trigonal ScIn2N3 [P3m1, trigonal], (11-20) slab, 5.2 Å thin film by HSE06 => ionization potential 5.07 eV